Calculations on Ti₂Ni₅Pd (C222) with DFT (PBEsol) (remark: doubtful: it relaxed to a cell whose proportions differ from the given one's by over 8%) yield a longitudinal wave speed c_L in a polycrystal of 6.167 km s⁻¹, a polycrystalline shear wave velocity of 3.206 km s⁻¹ and a Debye characteristic temperature from elastic data of 467.6 K.

With DFT-LDA, we obtain for Al4P3As (Amm2) a longitudinal wave speed c_L in a polycrystal of 7.301 km s⁻¹, a polycrystalline shear wave velocity of 4.136 km s⁻¹ and a Debye characteristic temperature from elastic data of 499.8 K.